Calculated properties

cassiterite (SnO2), Re substitutional on Sn, charge +3, atom: Sn with 6 O at 2.02 to 2.23 Å, 3.2 Å from the defect | PBEsol ΔSCF on r2SCAN geometries (remark: such values missed their lab check, which had only other elements; less sure, as charge may have moved towards the hole) | Sn 3d core-level shift relative to the perfect crystal 1.30 eV
monoclinic HfO2 (space group P21/c), Sn on Hf's site next to interstitial O, charge -2, atom: Sn with 7 O at 2.03 to 2.32 Å, part of the defect | r2SCAN ΔSCF (remark: such values missed their lab check, which had only other elements) | Sn 3d core-level binding energy shift relative to substitutional Sn on the Hf site in charge state 0 -0.32 eV | initial-state contribution to the Sn 3d core-level shift relative to substitutional Sn on the Hf site in charge state 0 -0.28 eV | final-state contribution to the Sn 3d core-level shift relative to Sn on the Hf site in charge state 0 -0.04 eV
α-quartz silica, Sn(Si)–V(Si) pair, charge 0, atom: Sn with 4 O at 1.91 to 2.02 Å, part of the defect | HSE06 ΔSCF on r2SCAN geometries (remark: such values missed their lab check, which had only other elements) | Sn 3d core-level binding energy shift relative to substitutional Sn on the Si site in charge state 0 0.30 eV
InGaZnO4 (space group P2/m), Sn on In's site next to a vacancy of Zn, Ga and Zn ordered in rows, charge -1, on the In site with 6 O at 2.17 to 2.23 Å, atom: Sn with 6 O at 2.02 to 2.16 Å, part of the defect | PBEsol ΔSCF on r2SCAN geometries (remark: such values missed their lab check, which had only other elements) | Sn 3d core-level binding energy shift relative to substitutional Sn on the Ga site in charge state +1 -0.93 eV
β-Ga2O3 (space group C2/m), N on O's site next to Sn on Ga's site, charge 0, on the O site with 4 Ga at 1.87 to 2.07 Å and the Ga site with 6 O at 1.94 to 2.07 Å, atom: Sn with 5 O at 2.04 to 2.14 Å and 1 N at 2.06 Å, part of the defect | HSE06 ΔSCF on r2SCAN geometries (remark: such values missed their lab check, which had only other elements) | Sn 3d core-level binding energy shift relative to substitutional Sn on the Ga site in charge state +1 -0.87 eV
amorphous SiO2 on rutile SnO2(101), Sn atom (bonded to 6 O at 1.98 to 2.12 Å; 1.3 Å into the rutile SnO2 from the interface) in a stack | PBEsol ΔSCF on HSE06 geometries (remark: atoms' shifts narrowly missed their lab check; one small model of the interface) | core-level Sn 3d binding-energy shift (relative to the mean line inside the rutile SnO2) 0.34 eV | initial-state part of the Sn 3d shift (relative to the mean line inside the rutile SnO2) 0.19 eV | final-state (screening) part of the Sn 3d shift (relative to the mean line inside the rutile SnO2) 0.15 eV
diamond cubic silicon, Se(Si)–Sn(Si) pair, charge 0, atom: Sn with 3 Si at 2.52 Å and 1 Se at 2.70 Å, part of the defect | r2SCAN ΔSCF (remark: such values missed their lab check, which had only other elements; one k-point can split like atoms by about 0.3 eV) | Sn 3d core-level binding energy shift relative to substitutional Sn on the Si site in charge state 0 0.44 eV | initial-state contribution to the Sn 3d core-level shift relative to substitutional Sn on the Si site in charge state 0 0.61 eV | final-state contribution to the Sn 3d core-level shift relative to Sn on the Si site in charge state 0 -0.17 eV
alpha-SnO (space group P4/nmm), interstitial H next to interstitial H, charge 0, atom: Sn with 4 O at 2.20 Å, 2.3 Å from the defect | PBEsol ΔSCF on r2SCAN geometries (remark: such values missed their lab check, which had only other elements) | Sn 3d core-level shift relative to the perfect crystal -0.14 eV
diamond-cubic Ge (space group Fd-3m), Sn on Ge's site next to interstitial H, at the measured lattice, charge -1, atom: Sn with 4 Ge at 2.61 to 2.81 Å, part of the defect | PBEsol ΔSCF on r2SCAN geometries (remark: such values missed their lab check, which had only other elements; one k-point can split like atoms by about 0.3 eV) | Sn 3d core-level binding energy shift relative to substitutional Sn on the Ge site in charge state 0 -0.61 eV
amorphous-Al2O3/SnO(001) stack, Sn atom (bonded to 4 O at 2.07 to 2.15 Å and 1 Al at 2.66 Å; 2.0 Å into the SnO from the interface) in a stack | HSE06 ΔSCF on HSE06+D3(BJ) geometries (remark: atoms' shifts narrowly missed their lab check; one small model of the interface) | ΔEB(Sn 3d) referenced to the average line position inside the SnO 0.59 eV
c-indium(III) oxide, Sn(In)–O(i) pair, charge -1, on the In site with 6 O at 2.13 to 2.23 Å, atom: Sn with 7 O at 2.06 to 2.30 Å, part of the defect | r2SCAN ΔSCF (remark: such values missed their lab check, which had only other elements) | Sn 3d core-level binding energy shift relative to substitutional Sn on the In site in charge state +1 -0.89 eV | initial-state contribution to the Sn 3d core-level shift relative to substitutional Sn on the In site in charge state +1 -0.83 eV | final-state contribution to the Sn 3d core-level shift relative to Sn on the In site in charge state +1 -0.06 eV
zinc-blende gallium arsenide, Sn(Ga)–V(Ga) pair, charge -2, atom: Sn with 4 As at 2.59 to 2.63 Å, part of the defect | HSE06 ΔSCF on r2SCAN geometries (remark: such values missed their lab check, which had only other elements; one k-point can split like atoms by about 0.3 eV) | Sn 3d core-level binding energy shift relative to substitutional Sn on the Ga site in charge state +1 -0.85 eV